First-principles data

Formula, Case, Functional, Remark, d(Ru–C) at the transition state for the bond being cleaved [Å], Magnitude of the imaginary frequency at the transition state in the rigid-slab approximation [cm-1], "q_ads(TS), net Bader charge [e]", "ZPE correction to Ea,fwd [eV]"
the reaction Ru(cod)(CO)2* → Ru(CO)2* + cod* on Ru(0001), "cod: 1,5-cyclooctadiene", rev-vdW-DF2, a much lower path may exist; DFT didn't follow the whole path; the saddle is mainly another motion than the bond's breaking, 2.58, 47, -0.57, -0.15